Crystal, System, Theory, Remark, "Cu 2p3/2 binding energy (referenced to the Fermi level, calibrated to one measured line) [eV]", ΔBE(Cu 2p3/2) vs. the substrate peak [eV], Initial-state contribution to the Cu 2p3/2 core-level shift relative to the substrate peak [eV], Final-state term of ΔE_B(Cu 2p3/2) relative to the substrate peak [eV]
bare Cu(100) surface, "surface Cu atom (bonded to 8 Cu, and to Si of the adsorbate; level with the adsorbate-free surface's top heavy atom; one of 2 alike) beside the adsorbed product of the step SiH2Cl2 → SiH2Cl* + Cl*, surface coverage 0.99 nm⁻²", r2SCAN ΔSCF on r2SCAN+rVV10 geometries, "its lab check passed, but had no case like this; the product may have lower forms", 932.85, 0.04, -0.07, 0.11